DFT results

When Al on Si's site at the single Shockley stacking fault (3,1) on (0001) in SiC [P63mc] (4H polytype, Zhdanov numbers counted towards the Si face, charge -1, relative to its hexagonal site in the bulk on the polar fault's lower-energy side) is calculated with PBEsol on rescaled r²SCAN geometries (VASP) (remark: not checked against measurements; uncertain by about 0.005 eV from the potential step across the fault), the segregation energy E_seg (negative if favorable) in locally cubic stacking, 0.9 Å from the fault center on the anion-face side is 0.014 eV and the E_seg (hexagonal stacking, 1.6 Å from the fault midplane toward the cation face) is -0.062 eV.
When Bi_Ge at the ISF on the (111) plane in cubic germanium [Fd3̄m] (charge +1, relative to its site in the bulk) is calculated with PBEsol on rescaled r²SCAN geometries (VASP) (remark: not checked against measurements), the segregation energy in a hexagonally stacked layer 0.4 Å from the fault centre is -0.072 eV and the segregation energy in a hexagonally stacked layer 2.9 Å from the fault centre is -0.053 eV.